Compound & System & Functional & Remark & Result \\
\hline
α-cristobalite SiO$_2$(101) with 4.9 Si-H groups per nm² & Cl atom (bonded to Al; one of 3 alike) of intact adsorbed AlCl3, surface coverage 0.61 nm⁻² & r²SCAN ΔSCF on r²SCAN+rVV10 geometries & not checked against measurements & ΔBE(Cl 2p3/2) vs. Cl bonded to Al in AlCl$_3$(g) -2.02 eV; Cl 2p3/2 BE shift, initial-state part (reference: Cl bonded to Al in gas-phase AlCl$_3$) -1.24 eV; final-state contribution to the Cl 2p3/2 core-level shift relative to Cl bonded to Al in gas-phase AlCl$_3$ -0.78 eV \\
bare monoclinic HfO2(001) & Cl atom (bonded to Hf) of intact adsorbed HfCl4, coverage 0.95 per nm² & HSE06 ΔSCF on r²SCAN+rVV10 geometries & not checked against measurements; the surface is metastable, as it has a lower form; partly dissociated, with a bond stretched by over 18%; a bond of the surface opens & ΔBE(Cl 2p3/2) vs. Cl bonded to Hf in HfCl$_4$(g) -2.39 eV \\